Formula, Case, Functional, Remark, Result
Si(100)-2×1 slab with one NH2 on every dimer atom on one side of the row and one H on every dimer atom on the other, "reaction NH2* + aniline → NHPh* + NH3 (surface group's replacement), simulation box cross-sectional area: 1.18 nm2", r2SCAN+rVV10, "its k-points omit Γ, so the gap may be too wide", E_LUMO of the reacted slab vs. vacuum (any gas-phase product removed) -3.02 eV
hydroxylated (101) face of α-cristobalite (SiO2) bearing 4.9 Q³ silanols per nm², "etch step (*O)3TiF + HF(g) + H2O(g) → (*O)2TiF2···*OH + H2O(g) (HF adding across the Ti-O back bond, with H2O as the proton's relay; Ti in place of the reacting Si atom), simulation box with 1.63 nm² in-plane area", HSE06-D3(BJ)//r2SCAN+rVV10, -, "E_LUMO − E_vac of the slab (after the step, any gaseous product desorbed) -3.46 eV"